Simulation summary

Crystal, Symmetry, System, experimental value, Functional, Remark, Result
Zn2In, R-3m, -, -, HSE12s, -, frequency of the lowest Γ-point optical mode (negative values denote imaginary frequencies) 109.0 1/cm
Sn2MgAs2, C2/m, -, -, HSE12s, -, average DOS within approximately ±0.4 eV of the Fermi level 0.237 states/eV per atom
Ca2SF2, P-3m1, +4.5% shear strain between [0001] and [1-100], -, PBEsol, without LO-TO splitting, ω_max(Γ) 330 1/cm
MoZrS2Te2, P3m1, -, -, rev-vdW-DF2, -, frequency of the lowest Γ-point optical mode (negative values denote imaginary frequencies) 19.08 1/cm
AlOsMoLi, F-43m, -2.4% biaxial strain in the (001) plane, -, PBEsol, without LO-TO splitting, ω_max(Γ) 489 1/cm
Sn3S5Se, P3m1, -, -, r2SCAN+D3(BJ), -, frequency of the lowest Γ-point optical mode (negative values denote imaginary frequencies) -104.8 1/cm
CsCl-type MgAu, -, -, -, PET-MAD-S 1.6 (machine-learned potential), -, maximum phonon frequency at Γ (simulation cell) 258.4 1/cm
CaSe2, I4/mcm, -, -, PBEsol, -, "frequency of the lowest Γ-point optical mode (negative values denote imaginary frequencies) 29.56 1/cm; κl,avg (300 K) 2.682 W/(m·K); 300 K lattice thermal conductivity (LTC) transverse to the c axis 2.886 W/(m·K); c-axis lattice thermal conductivity at 300 K 2.274 W/(m·K); lattice thermal conductivity (κxx + κyy + κzz)/3 at 300 K with one isotope per element 2.725 W/(m·K)"
A15 AuTi3, -, -, "band gap = 0 eV (A15, a metal, no gap)", N12, -, theoretical VBM–CBM gap 0.00 eV
Bi2Au3K2Cs, R-3m, -, -, SevenNet-l3i5 (machine-learned potential), -, elastic stiffness c44 7.60 GPa; Poisson's ratio (Hill) 0.334; longitudinal acoustic velocity (polycrystalline average) 1.549 km/s; aggregate shear-wave velocity VS 0.773 km/s; Debye temperature (elastic) 79.14 K
CsScS2, R-3m, -, -, PBEsol, -, me* 0.50 mₑ
KRbGa2F6, P1, -, -, PBEsol, -, bulk modulus B0 19 GPa
In5P3AsSb, R3m, -, -, PBEsol, -, bulk modulus B0 58 GPa
HfTiSe4, Pmn21, -, -, B3LYP, -, theoretical VBM–CBM gap 1.16 eV
Ga3InBSb5, R3m, -, -, r2SCAN, -, heat of formation 0.01 eV atom⁻¹
CuMoZrHf, F-43m, on the lattice of HfZrMoIr, -, PET-OMat-S (machine-learned potential), -, frequency of the lowest Γ-point optical mode (negative values denote imaginary frequencies) 148.2 1/cm
Au3VNb3, P-6m2, -, -, r2SCAN, not the ground state, magnetic moment per atom 0.30 μ_B/atom
CaAgAsO4, I-4, -, -, HSE06, -, theoretical density 3.814 g/cc; nearest-neighbor distance averaged over all atoms 1.869 Å; lattice parameter a 4.933 Å; lattice constant c 10.26 Å; avg. NN distance at the Ca site (4 neighbors) 2.238 Å
LaZrSbO6, P312, -, -, r2SCAN, -, average volume per atom 14.5 A^3/atom
NiPtAgTa, I-4m2, -, -, r2SCAN, -, heat of formation -0.14 eV atom⁻¹
Ag4SrSb2, R-3m, -, -, HISS, -, average DOS within approximately ±0.2 eV of the Fermi level 0.076 states/eV per atom
ZrTaTi2N4, I4/mmm, -, -, HISS+SOC, -, average volume per atom 10.2 A^3/atom
AsS2, C2/m, on the lattice of SbS2, -, B3LYP, -, theoretical Eg^dir 2.312 eV
InCuMg2Se4, Cm, -, -, r2SCAN, doubtful: the gap is so narrow that the bands may be inverted, hole effective mass (harmonic mean over directions) 0.291 mₑ